Computed values

[r²SCAN+rVV10] pristine Ru(0001), tetrakis(dimethylamido)hafnium adsorbed on a full inhibitor layer of butylphosphonic acid (bound by BuPO3H2 → PC4H10O3* + ½ H2; 5.7 per nm²), surface cell area 1.57 nm² (remark: the reference layer relaxed to a lower form): d(Hf_mol···H_inh), shortest = 3.27 angstrom, z(Hf, precursor) − z(top heavy atom, undisturbed layer) = 3.1 angstrom, q_Bader of the adsorbed molecule = 0.02 e